{"formula": "surface reaction C6H6(ads) → cyclo[CCHCHCHCHCH](ads) + H(ads) on Rh(211)", "xc": "RPBE//rev-vdW-DF2", "remark": "not checked against measurements", "ΔE_rxn (species adsorbed separately) [eV]": 0.63}